We ran DFT-r2SCAN on IrZrSi (#62) and found that its B0 is 215 GPa.
When Mn2V3Pt2Ni3 (P4/mmm) is calculated with DFT-PBEsol, the B0 is 191 GPa.
We ran DFT-PBEsol on Ru3WCu2Ti2 (#99) and found that its B0 is 225 GPa.
We ran HSE06+D3(BJ) on Te2SbAsCl2 (Cm) and found that its B0 is 30 GPa.
We ran PET-OMAD-S (machine-learned potential) on Cd2Sn2SeTe3 (#65) and found that its B0 is 47 GPa.
When BiGaPt2Zr2 (#122) is calculated with PET-OMAD-S (machine-learned potential), the B0 is 135 GPa.
We ran DFT-PBEsol on Si3Ge2Sn (I-4m2) and found that its B0 is 74 GPa.
When TiV2NiSi2 (R-3m) is calculated with PET-OMat-S (machine-learned potential), the B0 is 125 GPa.
When NiCoTi2Si2 (#160) is calculated with PET-OMat-S (machine-learned potential), the B0 is 141 GPa.
When Ga2Hf7O6 (#12) is calculated with PET-OMat-S (machine-learned potential), the B0 is 162 GPa.
When WNiAs2 (#194) is calculated with DFT-PBEsol, the B0 is 182 GPa.
When PdPtSi2 (Pmc21) is calculated with DFT-r2SCAN, the B0 is 176 GPa.
When Zn2AgCu3Si2Se8 (#5) is calculated with PET-OMAD-S (machine-learned potential), the B0 is 68 GPa.
We ran DFT-HSE06 on MoWNbTa (#216) and found that its B0 is 252 GPa.
We ran DFT-r2SCAN on FeRuLaSi2 (#119) and found that its B0 is 119 GPa.
When HfFe6Ge4Si2 (P6/mmm) is calculated with PET-OMat-S (machine-learned potential), the B0 is 138 GPa.
We ran PET-MAD-S 1.6 (machine-learned potential) on Pb2SeS3 (#26) and found that its B0 is 50 GPa.
When Pt2Ti5Ta (#115) (with the lattice vectors of TaTi5Fe2) is calculated with DFT-HSE06, the B0 is 244 GPa.
We ran PET-MAD-S 1.6+D3(BJ) (machine-learned potential) on Hg3ZnSe2Te2 (#35) and found that its B0 is 47 GPa.
When Hf6NO (#143) is calculated with MACE-MPA-0 (machine-learned potential), the B0 is 163 GPa.
When PbLiBr3 (#221) is calculated with DFT-PBEsol, the B0 is 21 GPa.
When CO2-III (Cmce) is calculated with PBEsol+D3, the B0 is 13 GPa. In the lab, CO2 (I, Pa-3) shows a bulk modulus of 6.1 GPa.
We ran DFT-r2SCAN on InZr2C MAX phase and found that its B0 is 126 GPa. When it is measured, the bulk modulus is 127 GPa (MAX phase).
We ran PET-OMAD-S (machine-learned potential) on Pb4CdS3Se2 (#139) and found that its B0 is 47 GPa.